Computed values

[r2SCAN+rVV10+SOC] Ba3Sr3SnPb2Ge3 in C2 (remark: doubtful: it includes the strain energy of another functional's geometry): energy of mixing from BaSrSnGe and BaSrPbGe in the Amm2 structure = 0.165 meV/atom
[TM] Ba3Sr3Sn2PbGe3 in C2 (remark: doubtful: it includes the strain energy of another functional's geometry): energy of mixing from BaSrSnGe and BaSrPbGe in the Amm2 structure = 0.864 meV/atom